Calculated properties

Crystal & Symmetry & Case & Method & Remark & Result \\
\hline
GeTiO$_{3}$ & #148 & -3% equibiaxial strain in (0001) & rev-vdW-DF2 & - & cell length a 4.860 angstrom; unit-cell edge length c 20.02 angstrom; ρ 4.099 g/cm^3; mean nearest-neighbour distance 1.901 angstrom; shortest O nearest-neighbour distance 1.890 angstrom; maximum first-shell O–neighbour separation r$_{max}$ 2.008 angstrom \\
NiO & - & sheet, +2% biaxial strain in its plane & HSE06 & doubtful: the run may have ended in a false, metastable or unconverged electronic or spin state & magnetic moment 0.72 μ_B/atom \\